At the LAK on r2SCAN geometries level, an In atom (bonded to 5 O; 3.97 Å from the defect) at an O vacancy (charge +2; the missing O was bonded to 3 In and 1 Ga; nearest metals Ga at 2.1 Å, In at 2.2 Å, In at 2.6 Å, In at 2.6 Å and Ga at 3.3 Å) in amorphous In-Ga oxide (In:Ga = 2:1) (remark: such values missed their lab check, which had only other elements; a learned potential made the glass) shows a QCC C_Q for In-115 of 147 MHz.

At the HSE06 on r2SCAN geometries level, an In atom (bonded to 5 O at 2.05 to 2.27 Å) in non-crystalline InGaZnO$_4$ formed by cooling at 270 kelvin per picosecond (no defects, quench #7) (remark: such values missed their lab check, which had only other elements; a learned potential made the glass) shows a QCC C_Q for In-115 of -203 MHz.

According to LAK on r2SCAN geometries, an In atom (bonded to 5 O; 2.68 Å from the defect) at an O vacancy holding two H (charge +2; as one H on metal and a hydroxyl; the missing O was bonded to 2 In and 2 Zn; nearest metals In at 2.0 Å, Zn at 2.2 Å, In at 2.4 Å, Zn at 2.7 Å and Zn at 3.1 Å) in a-In–Ga–Zn–O with cation ratio In:Ga:Zn = 3:1:1 (remark: such values missed their lab check, which had only other elements; a learned potential made the glass) has a QCC C_Q for In-115 of 236 MHz.

At the LAK on r2SCAN geometries level, an In atom (bonded to 5 O at 2.00 to 2.51 Å) in a-In–Ga–Zn–O with cation ratio In:Ga:Zn = 3:2:1 (no defects, quench #1) (remark: such values missed their lab check, which had only other elements; a learned potential made the glass) shows a QCC C_Q for In-115 of -338 MHz.

At the r²SCAN level, an In atom (bonded to 5 O; 2.76 Å from the defect) at an O vacancy (charge +2; the missing O was bonded to 1 In, 1 Ga and 1 Zn; nearest metals Zn at 2.4 Å, Ga at 2.7 Å, In at 2.8 Å, Zn at 3.2 Å and Zn at 3.3 Å) in a-In–Ga–Zn–O with cation ratio In:Ga:Zn = 5:1:6 (remark: such values missed their lab check, which had only other elements; a learned potential made the glass) shows a QCC C_Q for In-115 of 307 MHz and an asymmetry η$_Q$ of the quadrupole coupling tensor of 0.35.

At the HSE06 on r2SCAN geometries level, an In atom (bonded to 5 O; 2.64 Å from the defect) at interstitial H (charge +1; as a hydroxyl; nearest metals In at 2.6 Å, In at 2.7 Å, In at 2.8 Å, Ga at 3.0 Å and In at 3.2 Å) in a-In–Ga–Zn–O with cation ratio In:Ga:Zn = 10:1:1 (remark: such values missed their lab check, which had only other elements; a learned potential made the glass) shows a QCC C_Q for In-115 of 241 MHz.

According to LAK on r2SCAN geometries, an In atom (neighbours O at 2.11, 2.14, 2.15, 2.17 and 2.18 Å; nearest metal Ga at 3.17 Å; 2.36 Å from the defect) at an O vacancy (charge +2; the missing O was bonded to 4 In; nearest metals In at 2.1 Å, In at 2.4 Å, In at 2.5 Å, In at 2.6 Å and Zn at 3.7 Å) in a-In–Ga–Zn–O with cation ratio In:Ga:Zn = 5:1:3 (remark: such values missed their lab check, which had only other elements; a learned potential made the glass) has a QCC C_Q for In-115 of -123 MHz and an asymmetry η$_Q$ of the quadrupole coupling tensor of 0.59.

At the LAK on r2SCAN geometries level, an In atom (bonded to 5 O; 3.96 Å from the defect) at an O vacancy holding one H (charge +1; as H on metal; the missing O was bonded to 2 In, 1 Ga and 1 Zn; nearest metals In at 2.0 Å, In at 2.2 Å, Ga at 2.3 Å, Zn at 2.9 Å and Ga at 3.3 Å) in a-In–Ga–Zn–O with cation ratio In:Ga:Zn = 3:1:2 (remark: such values missed their lab check, which had only other elements; a learned potential made the glass) shows a QCC C_Q for In-115 of -235 MHz.

At the r2SCAN with semicore states level, an In atom (bonded to 6 O at 2.07 to 2.27 Å) in amorphous In-Zn-O with In:Zn = 2:1 (no defects, quench #2) (remark: such values missed their lab check, which had only other elements; a learned potential made the glass) shows a QCC C_Q for In-115 of -184 MHz.

According to HSE06 on r2SCAN geometries, an In atom (bonded to 5 O and 1 H; to 5 O without the defect; 2.44 Å from the defect) at interstitial H (charge -1; as H on metal; nearest metals Ga at 1.7 Å, In at 2.1 Å, In at 2.4 Å, Zn at 2.8 Å and In at 3.0 Å) in a-In–Ga–Zn–O with cation ratio In:Ga:Zn = 1:2:1 (remark: such values missed their lab check, which had only other elements; a learned potential made the glass; usually not the lowest form at this charge; includes a lasting rearrangement of the glass) has a QCC C_Q for In-115 of 243 MHz.

At the r2SCAN with semicore states level, an In atom (bonded to 5 O at 2.05 to 2.21 Å) in amorphous In-Zn oxide (In:Zn = 1:2) (defect-free, quenched sample 1) (remark: such values missed their lab check, which had only other elements; a learned potential made the glass) shows a QCC C_Q for In-115 of -211 MHz.

At the HSE06 on r2SCAN geometries level, an In atom (bonded to 5 O and 1 H; to 5 O without the defect; 1.78 Å from the defect) at an O vacancy holding one H (charge -1; as H on metal; the missing O was bonded to 1 In, 1 Ga and 2 Zn; nearest metals In at 1.8 Å, Zn at 2.0 Å, Zn at 2.3 Å, Ga at 2.7 Å and Ga at 3.5 Å) in amorphous In-Ga-Zn oxide (In:Ga:Zn = 2:1:1) (remark: such values missed their lab check, which had only other elements; a learned potential made the glass; it may ionize in a larger cell; metals trap two of the electrons, and in HSE06 such forms are almost never as stable as charge +1) shows a QCC C_Q for In-115 of -317 MHz.